DFT results

compound  symmetry  theory  density of states within about 0.4 eV of the Fermi level [states/eV per atom]
ordered Y3In0.75Al0.25  P4/mmm  r2SCAN+D3(BJ)  1.151